compound	system	functional	remark	transition level above valence band of In0.5Ga0.5As (+3/+2) [eV]	transition level below conduction band of In0.5Ga0.5As (+3/+2) [eV]	transition level above valence band of amorphous Al2O3 (+3/+2) [eV]	transition level below conduction band of amorphous Al2O3 (+3/+2) [eV]
indium vacancy near the Al2O3/In0.5Ga0.5As(110) interface	7.0 Å into the In0.5Ga0.5As from interface 2, the lower (110) face of In0.5Ga0.5As against Al2O3, at a site bonded to 4 As	HSE06 hybrid DFT	one site in one model; a metastable level; the defect moves or rebonds away from this site; this method missed its lab check	0.36	0.16	3.71	1.73